Simulation summary

With DFT (r2SCAN), we obtain for an O vacancy with added NH near the interface of amorphous Al2O3 on amorphous InGaZnO4 (0.7 Å into the amorphous InGaZnO4 from interface 2) (remark: one site in one model; a metastable level in HSE06; the glass itself may hold the carrier; the same calculation in HSE06 missed its lab check) an ε(+1/0) − E$_{VBM}$, a-InGaZnO$_4$ of 0.00 eV. Calculations on V_O with added S near the a-SiO$_2$/a-InGaZnO$_4$ interface (model 2) (1.3 Å into the amorphous InGaZnO4 from interface 2) with DFT (r2SCAN) (remark: one site in one model; one charge is only metastable; the glass itself may hold the carrier; includes a wider rearrangement of the stack; its depth differs with its charge; the same calculation in HSE06 missed its lab check) yield an ε(+2/+1) − E$_{VBM}$, a-InGaZnO$_4$ of 1.94 eV. With hybrid DFT (HSE06), we obtain for oxygen vacancy (V_O) close to the interface between amorphous HfO$_2$ and amorphous InGaZnO$_4$ (6.4 Å into the amorphous InGaZnO4 from interface 1, at a site bonded to 1 Ga + 2 In + 1 Zn) (remark: one site in one model; one charge is only metastable; the glass itself may hold the carrier; the defect moves or rebonds away from this site; not converged with the cell's size; a lower structure may be missing; this method missed its lab check) an ε(+2/0) − E$_{VBM}$, a-InGaZnO$_4$ of 3.26 eV, an E$_{CBM}$(a-InGaZnO$_4$) − ε(+2/0) of -0.63 eV, an ε(+2/0) − E$_{VBM}$, a-HfO$_2$ of 3.02 eV and an E$_{CBM}$(a-HfO$_2$) − ε(+2/0) of 2.53 eV.